| Crystal | Space group | Functional | Atomic volume [Å³/atom] |
|---|---|---|---|
| Nb3TeIBr3Cl3 | Cm, #8 | r2SCAN+rVV10 | 27.0 |